an O vacancy with added H near the interface of amorphous SiO2 on amorphous InGaZnO4, 5.6 Å into the amorphous SiO2 from interface 1 by TASK (remark: one site in one model; one charge is only metastable; the passivant doesn't stay bonded at the defect; its depth differs with its charge; the same calculation in HSE06 missed its lab check) -> (+2/+1) charge transition level above the VBM of amorphous InGaZnO4 -0.25 eV
oxygen vacancy with incorporated hydrogen near the interface between amorphous Al2O3 and the amorphous InGa3Zn2O8 beneath it, 1.1 Å into the a-InGa3Zn2O8 from interface 1 by r2SCAN (remark: one site in one model; a lower structure may be missing; the passivant doesn't stay bonded at the defect; includes a wider rearrangement of the stack; an unsure charge correction; not checked against measurements) -> energy released on binding a free H atom, with the Fermi level at the valence-band maximum of amorphous InGa3Zn2O8 4.89 eV, Eb(H) at EF = midgap of a-InGa3Zn2O8 (vs. free H atom, Eb > 0 means bound) 4.03 eV, E_bind of H (isolated-atom reference, positive = stable against loss of the atom), EF at the amorphous InGa3Zn2O8 CBM 3.18 eV
rs-GaN with 25 cation% Ca and 25 cation% Zr, zero stress, one Ga24Ca12Zr12N48 special quasirandom structure (SQS) by r²SCAN+rVV10 (remark: this method missed its lab check) -> ΔE relative to wurtzite 132.8 meV per formula unit
fluorinated monoclinic HfO2(-111) surface at a F coverage of 18.3 nm⁻², reaction Hf(HCOO)4* → Hf vacancy + Hf(HCOO)4(g) at a top Hf atom (originally bonded to already come out onto the surface, 6.3 Å from its site, and has 6 F), with surface reconstruction, 1.31 nm² surface cell by HSE06-D3(BJ)//r²SCAN+rVV10 (remark: not checked against measurements; the surface has many rebuilt forms, and lower ones may exist; the surface is metastable, as it has a lower form) -> E_des of the etch product 4.38 eV
P4mm PbTiO3(001) slab between two RuO2-terminated SrRuO3(001) electrodes held at the same potential, 13 cation layers, PbO-terminated, cubic perovskite SrRuO3 strained to match the film, abrupt interfaces, single domain by PBEsol with a finer k-mesh on r²SCAN+rVV10 geometries (remark: the same calculation in r2SCAN+rVV10 missed its lab check; a band edge is near the Fermi level in r2SCAN+rVV10, so carriers may spill into the film; includes any change in the interface's bonding) -> ΔΦB for electrons (P away from electrode − P toward electrode) 0.93 eV
NiAl (space group Pm-3m), Ta migration by the vacancy mechanism, on Al's site, paired with a vacancy of Al by r2SCAN (remark: not checked against measurements) -> solute–vacancy binding energy (positive = attractive) 0.33 eV
low-density amorphous InGaZnO4 (5.53 g/cm³), O atom (bonded to 2 In, 1 Ga and 1 Zn; 3.95 Å from the defect) at an O vacancy (charge 0; the missing O was bonded to 1 In, 1 Ga and 2 Zn; nearest metals In at 1.9 Å, Zn at 2.0 Å, Zn at 2.2 Å, Ga at 2.3 Å and Zn at 3.6 Å) by r2SCAN (remark: such values missed their lab check; a learned potential made the glass) -> C_Q(¹⁷O) 3.40 MHz, electric field gradient asymmetry parameter 0.30
α-SnO (space group P4/nmm), As on O's site, with the pure elements as reservoirs by rev-vdW-DF2 with HSE06 band edges (remark: an unsure finite-size correction; not converged with the cell's size; not checked against measurements) -> defect formation energy at mid-gap 5.43 eV, stable charge state q at midgap EF -1 e